DFT results

[r²SCAN on r²SCAN+rVV10 geometries] bare (110)-oriented tungsten surface, reacted MoCl5 (split into Cl2Mo (on W) and 3 × Cl (on W)), surface coverage 0.88 nm⁻² (remark: other products may be lower): work function with the adsorbate = 4.53 eV
[r²SCAN on r²SCAN+rVV10 geometries] bare Ru(0001), reacted SiMe3(OEt) (split into C4H11OSi (on Ru) and CH3 (on Ru)), coverage 0.99 per nm² (remark: other products may be lower): work function with the adsorbate = 4.22 eV
[r²SCAN on r²SCAN+rVV10 geometries] bare Pt(111), adsorbed product of the step MoO2Cl* → MoO2* + Cl* (earlier: MoO2Cl2 dissociates at its bond to Cl), coverage 0.94 per nm² (remark: the program warned about the relaxation's electronic state; the product may have lower forms): work function with the adsorbate = 6.08 eV
[r²SCAN on r²SCAN+rVV10 geometries] bare TiSi₂ (001) substrate (C54 phase), reacted SiMe3Cl (split into C3H9Si (on Si and Ti) and Cl (on Ti)), surface coverage 0.64 nm⁻² (remark: the thin slab distorts; the surface is metastable, as it has a lower form; other products may be lower): work function with the adsorbate = 3.77 eV
[r²SCAN on r²SCAN+rVV10 geometries] clean TiN(100) surface, intact adsorbed trimethyl(pyrrolidino)silane, surface coverage 0.86 nm⁻²: work function with the adsorbate = 2.01 eV
[r²SCAN on r²SCAN+rVV10 geometries] clean, distorted cubic TaN(100) surface, reacted N2O (split into N2 (on Ta) and O (on Ta)), surface coverage 0.65 nm⁻² (remark: the thin slab distorts; the surface is metastable, as it has a lower form; other products may be lower): work function with the adsorbate = 3.79 eV
[r²SCAN on r²SCAN+rVV10 geometries] adsorbate-free (111) surface of CoSi₂ with Si/Co/Si as its top three atomic layers, intact adsorbed AlMe2(OiPr), surface coverage 0.91 nm⁻² (remark: at best metastable, as a reacted form is lower): work function with the adsorbate = 4.67 eV
[r²SCAN on r²SCAN+rVV10 geometries] Ir(111) with a quarter monolayer of O adsorbed at fcc hollows in a (2×2) pattern, intact adsorbed NF3, surface coverage 0.98 nm⁻² (remark: at best metastable, as a reacted form is lower): work function with the adsorbate = 5.48 eV
[r²SCAN on r²SCAN+rVV10 geometries] bare NiSi (010) substrate (Pnma axes, b < a, c), reacted GaMe3 (split into CH3Ga (on Ni and Si) and 2 × CH3 (on Si)), surface coverage 0.89 nm⁻² (remark: the thin slab distorts; the surface is metastable, as it has a lower form; other products may be lower): work function with the adsorbate = 4.32 eV
[r²SCAN on r²SCAN+rVV10 geometries] bare (111)-oriented rhodium surface, intact adsorbed Zr(NMe2)4, surface coverage 1.01 nm⁻²: work function with the adsorbate = 3.35 eV
[r²SCAN on r²SCAN+rVV10 geometries] clean RuAl(110) surface, intact adsorbed SiMe3Cl, surface coverage 1.00 nm⁻² (remark: at best metastable, as a reacted form is lower): work function with the adsorbate = 3.64 eV
[r²SCAN on r²SCAN+rVV10 geometries] bare (111)-oriented copper surface, intact adsorbed MeSO3H, surface coverage 1.14 nm⁻²: work function with the adsorbate = 4.92 eV
[r²SCAN on r²SCAN+rVV10 geometries] Mo(110)-(2×1)-O (θ = 1/2, 3-fold hollow sites), reacted HCl (split into Cl (on Mo) and H (on Mo)), surface coverage 0.89 nm⁻² (remark: other products may be lower): work function with the adsorbate = 5.20 eV
[r²SCAN on r²SCAN+rVV10 geometries] clean NiAl(110) surface, reacted CO2 (split into O (on Al and Ni) and CO (on Ni)), surface coverage 1.08 nm⁻² (remark: other products may be lower): work function with the adsorbate = 4.98 eV
[r²SCAN on r²SCAN+rVV10 geometries] bare (111)-oriented aluminum surface, intact adsorbed EtSH, surface coverage 0.91 nm⁻²: work function with the adsorbate = 3.35 eV
[r²SCAN on r²SCAN+rVV10 geometries] bare (0001)-oriented cobalt surface, reacted BCl3 (split into BCl (on Co) and 2 × Cl (on Co)), surface coverage 1.19 nm⁻² (remark: other products may be lower): work function with the adsorbate = 5.02 eV